a-GeS₂, reaction Ge-S + H2 → Ge-H + H-S of one molecule with one Ge-S bond, at one 2.26 Å bond picked as typical, with the attacked Ge bonded to 4 S, and the leaving S to 2 Ge at an angle of 82° to the bond, with the molecule beside it, before it reacts by r²SCAN+rVV10 (remark: a learned potential made the glass) => Bader charge on Ge at the site of attack 1.39 e, Bader charge on the leaving S atom -0.71 e, net Bader charge on the reacting molecule's attacking H 0.00 e, transferred-H Bader charge -0.02 e